DFT results

formula	space group	system	functional	defect formation energy at mid-gap [eV]
MgAl2O4 (magnesium aluminum oxide)	Cmcm	substitutional Si on the Al site, in the growth that favours it most	r2SCAN with HSE06 band edges	0.88
O5PdSe2	C2/c	substitutional Mn on the Pd site, in equilibrium with the phases into which the crystal would decompose	r2SCAN+rVV10 with HSE06 band edges	1.42